Calculated properties

Compound	Symmetry	Case	Functional	Result
(001)-oriented SrSeO₃ surface	P2₁/m	film thickness 6.2 Å	PBEsol	EA 1.20 eV
Hf2PdGe2	P4/mbm	As substituting for Ge, 1 in 12	HSE06	substitutional energy 0.03 eV
(110)-oriented Cd₂SPo surface	I4̄2d	film thickness 8.9 Å	revTPSS	EA 4.06 eV
KAuTe₂ (potassium gold telluride)	P4/mbm	(100)-oriented surface, film thickness 8.0 Å	r²SCAN	E_vac − E_VBM 5.50 eV